HISS gives the Ca_Ga-P_N complex in hexagonal GaN (total magnetic moment 1 μB for q = 0 and 0 μB for q = -1) (remark: the pair isn't bound at some charges; such values missed their lab check) an emission linewidth at 0 K for electron capture by the 0 charge state of 0.39 eV and a 0 K emission peak width (FWHM) for capture of a VBM hole by the -1 charge state of 0.37 eV.
r2SCAN gives P on Si's site next to interstitial O in β-Si3N4 (space group P63/m) (net spin 1 μB at charge 0 and 0 μB at charge -1) (remark: it has rearranged away from the named sites; such values missed their lab check) an emission linewidth at 0 K for electron capture by the 0 charge state of 0.65 eV.
HISS predicts that the Vac_O-H_i complex in m-HfO2 (O site with Hf coordination number 4 and average bond distance 2.20 Å, supercell moment 0 μB for charge -1, 1 μB for charge -2) (remark: the host also self-traps holes; such values missed their lab check) has a 0 K emission peak width (FWHM) for capture of a VBM hole by the -2 charge state of 0.48 eV.
r2SCAN gives Ag_Hf in ordered Hf0.5Zr0.5O2 (space group Pc, no. 7) (total magnetic moment 1 μB for q = -2 and 0 μB for q = -3) (remark: the host also self-traps holes; such values missed their lab check) a 0 K emission peak width (FWHM) for capture of a VBM hole by the -3 charge state of 0.50 eV.
HSE06 predicts that the complex formed by Sc on the Si site and vanadium on the Si site in 4H-CSi (both on k sites of Si, spin moment 1 μB in charge state +1 and 0 μB in charge state 0, metastable in charge state 0) (remark: such values missed their lab check) has an emission linewidth at 0 K for electron capture by the +1 charge state of 0.41 eV.
HISS predicts that Vac_Mg in B1 MgO (total magnetic moment 1 μB for q = -1 and 0 μB for q = -2) (remark: such values missed their lab check) has an emission linewidth at 0 K for electron capture by the -1 charge state of 0.78 eV.
HSE06 gives Pt on Si's site next to interstitial O in diamond cubic Si (space group Fd-3m) (net spin 1 μB at charge +1 and 0 μB at charge 0) (remark: such values missed their lab check) an emission linewidth at 0 K for electron capture by the +1 charge state of 0.12 eV.
DD-r2SCAN predicts that Mo_Al in corundum (Al2O3) (total magnetic moment 2 μB for q = -1 and 1 μB for q = -2) (remark: such values missed their lab check) has a 0 K emission peak width (FWHM) for capture of a VBM hole by the -2 charge state of 0.72 eV.
HSE06 gives Cl_N in wurtzite AlN (space group P6_3mc, no. 186) (total spin moment of 1 μB in the +1 charge state and 0 μB in the 0 charge state, with a metastable structure in the 0 charge state) (remark: such values missed their lab check) a 0 K emission peak width (FWHM) for capture of a VBM hole by the 0 charge state of 0.68 eV.
r2SCAN gives Si_Y in cubic O3Y2 (space group Ia-3, no. 206) (6-coordinate Y site, mean Y–O bond length 2.28 Å, spin-only moments 0 μB (charge -1) and 1 μB (charge -2), charge -1 in a higher-lying local minimum) (remark: it has rearranged away from the named sites; the host also self-traps holes; such values missed their lab check) a 0 K emission peak width (FWHM) for capture of a VBM hole by the -2 charge state of 0.49 eV.
HSE06 predicts that Ru_Ge in rutile GeO2 (total magnetic moment 2 μB for q = 0 and 1 μB for q = -1) (remark: such values missed their lab check) has a 0 K emission peak width (FWHM) for capture of a VBM hole by the -1 charge state of 0.58 eV.
r2SCAN predicts that Cr_La in A-type La2O3 (total magnetic moment 0 μB for q = +3 and 1 μB for q = +2) (remark: such values missed their lab check) has an emission linewidth at 0 K for electron capture by the +3 charge state of 0.45 eV.